Within PBE+D3(BJ), trigonal SnPt2Te6 (P-3m1) (-2.4% [0001] uniaxial strain, lateral dimensions fixed) is found to have a mean nearest-neighbour distance of 2.794 Å, a minimum first-shell distance around Te of 2.698 Å and a largest Te–ligand distance in the first coordination shell of 3.284 Å.

Within r2SCAN+rVV10, tetragonal ordered KTa0.5Nb0.5O3 (P4/mmm) (strained +3.6% in shear between [100] and [001]) (remark: doubtful) is found to have an average electron effective mass of 0.42 m0.

Within LDA, orthorhombic ordered PbS0.5Se0.5 (Amm2) (remark: doubtful) is found to have a harmonic average of the effective mass of holes over crystal directions of 0.172 m0.

Within PBE, tetragonal NbAs (niobium monoarsenide) (I41md) (lattice fixed to that of NbP) (remark: doubtful) is found to have an arithmetic mean of the Voigt and Reuss shear moduli of 89.32 GPa, a Hill-averaged Young's modulus of 239.1 GPa, a C11 of 368.9 GPa, a C12 of 232.8 GPa, a C13 of 194.5 GPa and a C33 of 279.2 GPa.

orthorhombic ordered TaSi0.5Ge0.5 (Pmmm) was studied in PBE, where its cell volume per atom equals 16.4 Å³ per atom.

Within MACE-MPA-0 (machine-learned potential), rhombohedral AgCu3Ni2Sn2 (R3m) is found to have a lowest Γ-point phonon frequency excluding acoustic modes (imaginary reported as negative) of 32.83 cm^-1.

Within SCAN, AuS (F-43m) is found to have a density of states within about 0.2 eV of the Fermi energy of 0.718 states/eV per atom, a Fermi velocity averaged over the Fermi surface of 5.901 10⁵ m/s and a ΔE relative to the WZ phase of 4.26 meV atom⁻¹.

Within PBE, orthorhombic K2CoP2 (Cmcm) is found to have a cell volume per atom of 24.9 Å³ per atom.